DFT results

Compound & Case & Theory & Remark & Closest F–Ta contact distance to the surface [angstrom] & Length of the longest bond from fluorine to surface tantalum [angstrom] & Δz above the uppermost heavy atom of the adsorbate-free surface [angstrom] \\
\hline
adsorbate-free Ta(110) & F atom (bonded to 2 Ta of the surface) of reacted NF3 (split into N (on Ta) and 3 × F (on Ta)), coverage 0.81 per nm² & r²SCAN+rVV10 & other products may be lower & 2.09 & 2.14 & 1.7 \\